{"formula": "tetragonal hafnium(IV) oxide", "case": "+2.4% uniaxial strain parallel to [001]", "expt.": "unstrained HfO2 (phase not stated): density = 10.2 g/cm³", "xc": "GGA-PBEsol", "lattice constant a [Å]": 3.556, "lattice constant c [Å]": 5.268, "density [g/cm³]": 10.49, "mean distance to the nearest neighbour [Å]": 2.057, "shortest distance from Hf to its first shell of neighbours [Å]": 2.057, "longest distance from Hf to its first shell of neighbours [Å]": 2.057}